First-principles data

ZrTiClF5 (space group I4mm) by DFT-r2SCAN (remark: not the ground state; doubtful: the cell and its end members may not have kept one structure) => mixing energy relative to ZrTiF6 and ZrTiCl6 in the Fm-3m structure -3.137 meV/atom
ZrTiCl4F2 (space group I4/mmm) by SevenNet-l3i5 (machine-learned potential) (remark: doubtful: the cell and its end members may not have kept one structure) => mixing energy relative to ZrTiF6 and ZrTiCl6 in the Fm-3m structure 44.54 meV/atom